Calculated properties

InGaZnO4 quenched into the amorphous state at 3 K ps⁻¹, In atom (neighbours O at 2.08, 2.08, 2.18, 2.18 and 2.25 Å; nearest metal Zn at 2.96 Å; 3.48 Å from the defect) at an O vacancy (charge +2; the missing O was bonded to 2 In and 1 Ga; nearest metals In at 2.5 Å, In at 2.6 Å, Ga at 2.6 Å, Ga at 3.2 Å and Zn at 3.2 Å) | LAK on r²SCAN geometries (remark: such values missed their lab check, which had only other elements; a learned potential made the glass) | ¹¹⁵In NMR quadrupolar coupling parameter C_Q -307 MHz | EFG asymmetry parameter η 0.86
alpha-Al2O3 (R-3c), O-site vacancy neighboring substitutional N on the O site, charge +2, spin 1/2, about C1 symmetry, nucleus: Al with 4 O at 1.75 to 1.96 Å and 1 N at 1.86 Å, 1.86 Å from the atom with the most spin | HSE06 (remark: the sign means little, as η is near 1) | ²⁷Al quadrupolar coupling constant 7.72 MHz | EFG asymmetry parameter η 0.92
Si-centred dangling bond with O₂Si back-bonds near the interface of SiO2 grown on Si(110), 1.4 Å into the amorphous SiO2 from interface 1, total charge 0, reaction: Si-H + H′2 → Si-H′ + HH′ | HISS (remark: one path at one site in one model; the same calculation in HSE06 missed its lab check) | reactant-state energy measured from the neutral passivated site and a gas-phase H2 molecule at infinite separation 0.45 eV | energy at the top of the reaction barrier, taking the isolated uncharged passivated site plus H2 in vacuum as zero 2.64 eV | relative energy of the final state (zero = neutral passivated site alone + H2 gas) 0.06 eV
H-terminated Ge(001)-(2×1) except at the reaction site, reaction GeH4(g) → GeH3* + H* (dissociative adsorption; GeH3 goes to the Ge atom and H to the Sn atom) at the two atoms of one dimer (bare Ge and bare Sn), in-plane supercell area 2.56 nm² | transition-state theory on r²SCAN+rVV10 (remark: this method missed its lab check on barriers) | log10 of the reaction rate per free site in s⁻¹ from the gas at 1 Torr and 300 °C -2.3 | log10 of the reaction rate per free site in s⁻¹ from the gas at 1 Torr and 400 °C -1.5 | log10 of the reaction rate per free site in s⁻¹ from the gas at 1 Torr and 500 °C -0.9 | log10 of the surface reaction rate constant in s⁻¹, starting from the adsorbed state, at 300 °C 4.3 | log10 of the surface reaction rate constant in s⁻¹, starting from the adsorbed state, at 400 °C 5.5 | log10 of the surface reaction rate constant in s⁻¹, starting from the adsorbed state, at 500 °C 6.4
SiHF2(a) → SiHF(a) + F(a) on CoSi(100)-Co/Si | rev-vdW-DF2 | F–Si distance in the transition state, breaking bond 2.21 Å | magnitude of the TS imaginary frequency with the slab atoms held fixed 146 cm^-1 | transition-state net Bader charge of the adsorbate -0.50 e | ZPE(TS) − ZPE(reactant state) -0.04 eV
gas-phase reaction SiF2 → SiF + F | PBE0-D3(BJ) | d(Si-F) to the leaving ligand in the reactant 1.602 Å | total bond order to the leaving ligand (Wiberg-Mayer analysis) 0.76 | relaxed force constant of the breaking bond 484 N/m | Q_Bader(L), L = leaving ligand, reactant geometry -0.87 e | D_e (frozen fragment geometries) 626 kJ/mol
one H substituting for O in amorphous In-Ga-Zn oxide (In:Ga:Zn = 3:1:2) | HSE06 (relaxed in HSE06) (remark: a learned potential made the glass; not checked against measurements; the RPA puts such levels lower in energy; leaves out sites that trap nothing; some of its traps are shallow in r2SCAN, and may ionise in a larger cell) | standard deviation of the ε(+1/-1) transition level across defect sites 0.31 eV
amorphous multicomponent oxide with In, Ga and Zn cations in a mole ratio of 3:2:1, O atom (bonded to 3 In and 1 Ga; 3.38 Å from the defect) at an O vacancy holding one H (charge +1; as H on metal; the missing O was bonded to 2 In and 2 Ga; nearest metals In at 2.0 Å, Ga at 2.3 Å, In at 2.3 Å, Ga at 2.4 Å and In at 2.9 Å) | r2SCAN (remark: such values missed their lab check; a learned potential made the glass; the sign means little, as η is near 1) | NQCC C_Q for ¹⁷O -2.80 MHz | EFG asymmetry parameter η 0.95
α-cristobalite SiO2(101) with 4.9 single silanols per nm², Nb atom (in C16H41N4Nb; bonded to 4 N, and to O of the surface) of reacted Nb(NtBu)(NEt2)3 (turned into C16H41N4Nb (with H2 from the slab, on O)), coverage 0.61 per nm² | r²SCAN+rVV10 (remark: other products may be lower) | smallest bond length d(Nb–N) 1.75 Å | d_max(Nb–N) 2.38 Å | bond length between adsorbate Nb and surface O 2.01 Å | height h above the top non-H atom of the adsorbate-free slab 1.9 Å
monoclinic HfO2, substitutional Cd on the Hf site, net magnetization 1 μB (q = -1), 0 μB (q = -2) | DD-r²SCAN (remark: one charge is never the lowest (negative U)) | (-2/-1) defect level above the top of the valence band 1.56 eV | (-2/-1) defect level below the bottom of the conduction band 5.02 eV
ScSi(100) surface (Cmcm), axes: 4.0 × 9.9 × 3.7 Å | optB88-vdW//rev-vdW-DF2 (remark: not checked against measurements) | surface energy γ 2.0 J/m^2
bcc Mo Σ5 (310)[001] symmetrical tilt grain boundary with Mn impurity, one segregated atom for every 0.78 nm² of boundary | PBEsol (remark: only its sign in r2SCAN was checked against measurements) | Δ(2γ_int) per solute atom in the Rice-Wang model, solute at its most stable site on either fracture surface (negative = embrittling) -0.46 eV
Al(acac)(CH3)2 on the Ru(10-11) surface, acac: acetylacetonate | rev-vdW-DF2 | closest Al(ads)–Ru(surf) contact 2.55 Å | closest C(ads)–Ru(surf) contact 2.12 Å | closest H(ads)–Ru(surf) contact 1.89 Å | closest O(ads)–Ru(surf) contact 2.14 Å | longest Al-C bond length in the adsorbate 2.49 Å | d(C–H) in the adsorbate 1.18 Å
amorphous hydrogenated silicon nitride (SiN:H) with 20 atomic percent hydrogen (simulation cell Si44N62H26), reaction Si-N + CH3OH → Si-OCH3 + H-N of one molecule with one Si-N bond, site-averaged over 3 representative bonds | PBE0-D3(BJ) on r²SCAN+rVV10 geometries (remark: the same calculation in r2SCAN+rVV10 missed its lab check on reaction energies; the glass is a bond-switching model; many such bonds gave no path; at some sites the attacked bond doesn't fully break; at some sites it includes a lasting rearrangement of the glass) | energy of the product minus that of the free molecule plus the empty glass 1.95 eV
Pca2₁ Hf0.5Zr0.5O2 with 3.12% Ge on the cation sites, fully relaxed Zr16Hf15GeO64 supercell, one special quasi-random structure | LDA | mean static relative permittivity at constant strain 23.0 | static relative permittivity ε_r along the long axis a at constant strain 19.9 | ε_b at fixed strain (static) 25.2 | static relative permittivity ε_r along the polar c-axis at constant strain 23.8
NH2/NH-terminated amorphous Si3N4 (4.3 NH2/nm², 4.3 NH/nm²), reaction N-H* + Mo(NMe2)4 → N-Mo(NMe2)3* + HNMe2 (Mo(NMe2)4 = tetrakis(dimethylamido)molybdenum) at a full inhibitor layer of acetic acid (bound by AcOH + NH2* → C2H3O2* + NH3; 4.3 per nm²), less one molecule per cell,, A = 1.16 nm², P = 10 Pa | transition-state theory on HSE06-D3(BJ)//r²SCAN+rVV10 (remark: not checked against measurements; its edge-sharing tetrahedra may be unusually reactive; its electronic state is in doubt; one patch of a glass that a learned potential made; the slab has a lower form; with estimated vibrations) | log10 of net reaction events per site per second at 150 °C, disregarding competing reactions -18.5 | log10 of net reaction events per site per second at 250 °C, disregarding competing reactions -15.9 | log10 of net reaction events per site per second at 350 °C, disregarding competing reactions -14.1
amorphous TiO2 with 4.1 OH per nm², reaction O-H* + Hf(MeCp)2Me(OMe) → O-Hf(MeCp)2Me* + MeOH (Hf(MeCp)2Me(OMe) = methoxo(methyl)bis(methylcyclopentadienyl)hafnium), 1.46 nm² cell | r²SCAN+rVV10 (remark: this method missed its lab check on barriers; one patch of a glass that a learned potential made) | barrier height measured from the adsorbed state 0.57 eV | transition-state level, with the zero of energy at the separated reactants -1.06 eV
reaction ScBr3* + AlCl2* → AlBrCl2* + ScBr2* on the Al/Sc-terminated Al3Sc(111) surface | rev-vdW-DF2 (remark: the barrier may be too low, as DFT didn't follow the whole path) | Sc–Br distance in the transition state, breaking bond 3.21 Å | length of the forming Br-Al bond in the transition state 2.57 Å | magnitude of the TS imaginary frequency with the slab atoms held fixed 30 cm^-1 | transition-state net Bader charge of the adsorbate -0.90 e | ZPE(TS) − ZPE(reactant state) -0.01 eV
the reaction CHC* → CH* + C* on Al-terminated Al3Ti(110) | harmonic transition-state theory on rev-vdW-DF2 (remark: this method missed its lab check on barriers; the saddle has no imaginary mode on a rigid slab) | log10(k_1/s⁻¹), forward step, T = 200 °C 3.9 | log10(k_1/s⁻¹), forward step, T = 300 °C 5.5 | log10(k_1/s⁻¹), forward step, T = 400 °C 6.6 | log10 of the reverse rate coefficient in s⁻¹ per surface site at 300 °C, for unit coverages of the reacting species 8.7
3C-SiC (F-43m), substitutional Hf on the C site, 1×10²⁰ cm⁻³ defects in the +2 charge state, Hf displaced on relaxation into an interstitial–vacancy-like pair, without phonon–carrier scattering | PBEsol (partly with r²SCAN force constants) + T-matrix and Boltzmann transport (remark: the same calculation in r2SCAN missed its lab check on dopants that give free carriers; the defect's scattering is probably a little low; may not be converged in the phonon mesh; from a small supercell, whose images affect the defect strongly) | phononic thermal conductivity k_ph at 200 K 132 W/mK | phononic thermal conductivity k_ph at 400 K 91.6 W/mK | phononic thermal conductivity k_ph at 600 K 72.5 W/mK
transition state 1 of the reaction in which water, aided by HF, splits the Si–Ge bond of the SiGe cluster model SiH2(GeH3)-GeH3 in aqueous solution, 3 further explicit waters, etchant at 1 mol/L, direct path with no adduct; at this point: Si-O forms, Si-Ge breaks and H transfer | B3LYP-D4/C-PCM | silicon–germanium separation along the bond to the leaving group 2.896 Å | abs(ν_imag) 114 cm^-1 | r(Si–O, forming) 1.792 Å | attack angle relative to the bond to the leaving group 171 °
defect-free O site near the all-amorphous interface of HfO2 on InGaZn4O7, 3.7 Å into the amorphous HfO2 from interface 1, total charge +1, reaction: O-H → H on another O, sought towards the channel's middle | HSE06 + transition-state theory with a kT/h prefactor (remark: one path at one site in one model; may include a change elsewhere in the stack; not checked against measurements) | log10 of the ZPE-corrected forward rate constant in s⁻¹ at 125 °C 6.3 | log10 of the ZPE-corrected forward rate constant in s⁻¹ at 400 °C 9.2
4-layer stack of H-MoTe2 in AbA BcB AbA BcB stacking, atomic planes listed from the bottom, A/B/C for anions and a/b/c for cations | rev-vdW-DF2 with spin-orbit coupling (remark: not checked against measurements) | E_VBM(K) − E_vac (top side) -4.948 eV | fraction of the VBM probability density in layer 1 from the bottom 1 % | fraction of the VBM probability density in layer 2 from the bottom 44 % | fraction of the VBM probability density in layer 3 from the bottom 2 % | fraction of the VBM probability density in layer 4 from the bottom 53 % | conduction band edge at a fraction 0.63 of the path from Γ to K with respect to the vacuum level above the slab -4.156 eV
one tantalum atom on free-standing monolayer 1H-MoS2 with a vacancy of one molybdenum and all its six sulfur neighbours | RPBE on r²SCAN+rVV10 geometries (remark: not checked against measurements; the empty opening is metastable; leaving the opening costs more) | penetration barrier through the sheet from the landing site 1.02 eV